{"compound": "ZnCd4SSe2Te2", "space_group": "Cm", "method": "GGA-PBE", "crystallographic density Dx [g/cc]": 5.324, "mean nearest-neighbour (NN) spacing [Å]": 2.606, "lattice constant a [Å]": 14.51, "lattice parameter b [Å]": 4.393, "unit-cell parameter c [Å]": 10.78, "lattice parameter β (conventional cell) [°]": 119.3}
{"compound": "Al3GaB4N4As4", "space_group": "P-6m2", "method": "PBE+D3(BJ)", "crystallographic density Dx [g/cc]": 3.768, "mean nearest-neighbour (NN) spacing [Å]": 1.880, "lattice constant a [Å]": 6.526, "unit-cell parameter c [Å]": 6.566, "mean bond length at the Al site for 3-fold coordination [Å]": 1.871, "mean bond length at the Ga site for 3-fold coordination [Å]": 1.924}
{"compound": "cadmoindite (CdIn2S4)", "method": "r²SCAN", "crystallographic density Dx [g/cc]": 4.793, "mean nearest-neighbour (NN) spacing [Å]": 2.570, "lattice constant a [Å]": 10.92, "mean bond length at the Cd site for 4-fold coordination [Å]": 2.547, "measured": "density 4.93 g/cm³ (spinel), a = 10.797 Å (spinel)"}
{"compound": "ZrSn3Se2S6", "space_group": "C2/m", "method": "r²SCAN+D3(BJ)", "crystallographic density Dx [g/cc]": 4.630, "mean nearest-neighbour (NN) spacing [Å]": 2.592, "lattice constant a [Å]": 12.83, "lattice parameter b [Å]": 7.402, "unit-cell parameter c [Å]": 6.025, "lattice parameter β (conventional cell) [°]": 90.57}
{"compound": "ordered LuSe0.5S0.5", "space_group": "P4/mmm", "method": "GGA-PBE", "crystallographic density Dx [g/cc]": 9.120, "mean nearest-neighbour (NN) spacing [Å]": 2.758, "mean bond length at the S site for 6-fold coordination [Å]": 2.758, "mean bond length at the Se site for 6-fold coordination [Å]": 2.758}
{"compound": "ordered Ge0.75Sn0.25", "space_group": "Pmn2_1", "method": "GGA-PBEsol", "crystallographic density Dx [g/cc]": 5.455, "mean nearest-neighbour (NN) spacing [Å]": 2.500, "lattice constant a [Å]": 4.149, "lattice parameter b [Å]": 6.857, "unit-cell parameter c [Å]": 7.201, "mean bond length at the Sn site for 4-fold coordination [Å]": 2.629}
{"compound": "Mg2SnGeO6", "space_group": "Cm", "method": "GGA-PBEsol", "crystallographic density Dx [g/cc]": 4.702, "mean nearest-neighbour (NN) spacing [Å]": 1.878, "lattice constant a [Å]": 12.83, "lattice parameter b [Å]": 3.144, "unit-cell parameter c [Å]": 6.013, "lattice parameter β (conventional cell) [°]": 102.0}
{"compound": "tetragonal perovskite SrSnO3", "method": "GGA-PBE", "crystallographic density Dx [g/cc]": 6.163, "mean nearest-neighbour (NN) spacing [Å]": 2.186, "lattice constant a [Å]": 5.734, "unit-cell parameter c [Å]": 8.336, "mean bond length at the Sn site for 6-fold coordination [Å]": 2.081, "measured": "SrSnO3 (perovskite, Pnma): density 6.434 g/cm³ (from unit-cell volume)"}
{"compound": "MgInAl10", "space_group": "C2/m", "method": "GGA-PBE", "crystallographic density Dx [g/cc]": 3.178, "mean nearest-neighbour (NN) spacing [Å]": 2.851, "lattice constant a [Å]": 10.27, "lattice parameter b [Å]": 5.885, "unit-cell parameter c [Å]": 8.708, "lattice parameter β (conventional cell) [°]": 125.7}
{"compound": "Zr2GeSiO8", "space_group": "Pm", "method": "GGA-PBEsol", "crystallographic density Dx [g/cc]": 5.331, "mean nearest-neighbour (NN) spacing [Å]": 1.903, "lattice constant a [Å]": 4.541, "lattice parameter b [Å]": 3.048, "unit-cell parameter c [Å]": 9.254, "lattice parameter β (conventional cell) [°]": 90.48}
{"compound": "WHfS4", "space_group": "Imma", "method": "GGA-PBEsol", "crystallographic density Dx [g/cc]": 7.080, "mean nearest-neighbour (NN) spacing [Å]": 2.437, "lattice constant a [Å]": 6.591, "lattice parameter b [Å]": 7.200, "unit-cell parameter c [Å]": 9.700, "mean bond length at the Hf site for 6-fold coordination [Å]": 2.512}
{"compound": "CaMg9FeCo", "space_group": "P-6m2", "method": "GGA-PBEsol", "crystallographic density Dx [g/cc]": 2.476, "mean nearest-neighbour (NN) spacing [Å]": 2.776, "lattice constant a [Å]": 9.442, "unit-cell parameter c [Å]": 3.245, "mean bond length at the Co site for 9-fold coordination [Å]": 2.700, "mean bond length at the Fe site for 9-fold coordination [Å]": 2.784}